Computed values

1. monoclinic Ga2O3, silicon interstitial, charge +4: DFT-r2SCAN (remark: rough, as a distortion around the defect is nearly unstable) Si–O stretching force constant for the nearest O atom 24.6 eV/Å², Si–O stretching force constant for the 2nd to 4th nearest O atoms 19.6 eV/Å²